bare Ru(0001) surface, intact adsorbed SiMeCl3, adsorption density 0.99 nm⁻² / r2SCAN on r2SCAN+rVV10 geometries (remark: at best metastable, as a reacted form is lower) / work function with the adsorbate: 4.11 eV